When a (011)-oriented surface of monoclinic PtNi₃Si₄ in Pm (outermost layer Si, subsurface Si and NiPt) is calculated with r2SCAN meta-GGA, the work function is 4.8 eV. We ran HSE06 hybrid DFT on a (010)-oriented surface of steedeite (Mn₂NaH₂Si₃BO₁₁) (outermost layer O, subsurface 2 O, from the bulk band edges) and found that its ionization energy is 6.1 eV. We ran r2SCAN+rVV10 with HSE06 band edges on an oxygen atom occupying a nitrogen lattice site (O_N) in tetragonal BiCa₂SrN in P4/mmm (in the growth that favours it most) and found that its formation energy with Fermi level at valence band top (charge +1) is -0.67 eV and its formation energy with Fermi level at valence band top (charge 0) is 0.16 eV. We ran r2SCAN+rVV10 on a neutral oxygen vacancy defect (Vac_O) in monoclinic C₂₀H₁₂CuN₂O₄ in C2/c (site 8f at 0.09 0.48 0.22, O-rich) and found that its formation energy is 4.1 eV. When rhombohedral PtBa₂Si in R3m is calculated with r2SCAN+rVV10, the exfoliation energy is 34.6 meV/Å², the exfoliation energy is 141 meV/atom, the layer work function is 2.78 eV, the layer thickness between outermost nuclei is 4.10 Å and the layer strain when freed is 1.9 %. We ran CCSD(T) embedded in RPA+ on cobalt hopping between interstitial positions in bulk 2H-tungsten(IV) sulfide (charge state 0, unpaired electrons: 1) (remark: The program warned of gap_may_close; It changes RPA+ by unusually much, and no larger region or basis confirmed that; The program warned of embedding_open_shell_cut, embedding_orbital_count_uncertain and gap_may_close; this method missed its lab check) and found that its migration barrier (within the (0 0 1) plane) is 1.23 eV. We ran r2SCAN meta-GGA on a (100)-oriented surface of orthorhombic Sn₂IF₃ in Cmcm (outermost layer Sn₂IF₃, subsurface Sn₂IF₃, from the bulk band edges) and found that its electron affinity is 2.7 eV. We ran r2SCAN meta-GGA on a (111)-oriented surface of cubic ZnPtCoTi in F-43m (outermost layer a half layer of Co, subsurface Zn and, on the other side, outermost layer a half layer of Co, subsurface Ti) and found that its mean surface energy is 2.24 J/m² and its mean tensile surface stress averaged over directions is 0.9 N/m. When an aluminum atom occupying a zinc lattice site (Al_Zn) in α-zinc pyrovanadate is calculated with r2SCAN with HSE06 band edges (remark: further charges may be stable), the unpaired electrons (charge +1) is 0.00 and the unpaired electrons (charge 0) is 1. We ran HSE06 hybrid DFT on the fluorine–fluorine complex (Fᵢ–Fᵢ) in low quartz (silicon(IV) oxide) (remark: shallow levels aren't counted) and found that its lowest stable charge is -2 e. When a configurationally random alloy of Pd₀.₇₄₆Au₀.₂₅₄ in Fm-3m is calculated with r2SCAN meta-GGA, the mean sizes of spin moments in atomic spheres (Pd) is 0.29 μB. When the (101) surface of CuTaS3 in Pnma (ending in Cu over S) is calculated with r2SCAN meta-GGA, the outer atoms move out from slab middle (Cu) is -0.26 Å.